Calculated properties

formula & symmetry & method & CBM effective mass [m0] \\
\hline
Y2Te3 & P21/m & r2SCAN+rVV10 & 0.64 \\
SrUNbO$_{6}$ & P-31c, no. 163 & r2SCAN+U & 9.90 \\
Na$_{2}$BaHgF$_{8}$ & P2/m, no. 10 & r²SCAN & 32.00 \\
Sr2CaIrO6 & I4/m & r²SCAN & 0.84 \\
Ba$_{7}$AgGa$_{5}$Se$_{15}$ & P31c, no. 159 & r2SCAN+rVV10 & 0.33 \\
Ba2ErCu3O6 & P4/mmm & r²SCAN & 1.00 \\
Rb$_{2}$NaDyCl$_{6}$ & Fm-3m, no. 225 & r2SCAN+rVV10 & 1.80 \\
MgFeTi$_{4}$O$_{10}$ & Amm2, no. 38 & r2SCAN+U & 2.90 \\